First-principles data

With HSE06, we obtain for low-temperature monoclinic bismuth phosphate a formation energy of -1.96 eV/atom. Experiment gives BiPO4 (P21/c) a formation enthalpy of -1173 kJ/mol (monoclinic).

With SevenNet-l3i5 (machine-learned potential), we obtain for ordered CaTa1.5Nb0.5Ru3 (space group No. 107) a formation energy of -0.29 eV/atom.

With PET-OMat-S (machine-learned potential), we obtain for ZnPd4Ti4 (space group No. 139) a formation energy of -0.48 eV/atom.

With r2SCAN, we obtain for ordered Ga0.4Al0.6Sb (space group No. 8) a formation energy of -0.24 eV/atom.

Calculations on Sr2HfBiO6 (space group C2/m) with PBEsol yield a formation energy of -2.66 eV/atom.

With AM05, we obtain for Y2ZrZn3 (space group P-3m1) (remark: doubtful: it includes the strain energy of another functional's geometry) a formation energy of -0.22 eV/atom.

With r2SCAN, we obtain for cesium tetrafluoroarsenate(III) (space group No. 5) a formation energy of -2.58 eV/atom.

With HSE06+D3(BJ), we obtain for W2Ta2O11 (space group No. 166) (remark: doubtful: it includes the strain energy of another functional's geometry) a formation energy of -2.41 eV/atom.

Calculations on AgTlO2 (space group R-3m) with WC (remark: doubtful: it includes the strain energy of another functional's geometry) yield a formation energy of -0.44 eV/atom.

Calculations on ZrSc4N5 (space group No. 71) with PET-MAD-S 1.6 (machine-learned potential) yield a formation energy of -2.21 eV/atom.

With r2SCAN, we obtain for SrNbNO2 (space group I4cm) a formation energy of -2.59 eV/atom.

With r2SCAN, we obtain for CoTa (space group No. 194) a formation energy of -0.11 eV/atom.

Calculations on DyCd2 (space group P6/mmm) with r2SCAN yield a formation energy of -0.37 eV/atom.

Calculations on 211 MAX phase AlHf2C with HSE06 (remark: doubtful: it includes the strain energy of another functional's geometry) yield a formation energy of -0.79 eV/atom.

With r²SCAN+rVV10, we obtain for CoSr3C3N3 (space group No. 176) a formation energy of -0.78 eV/atom.

Calculations on CuHfP2 (space group P4/nmm) with optB88-vdW (remark: doubtful: it includes the strain energy of another functional's geometry) yield a formation energy of -0.68 eV/atom.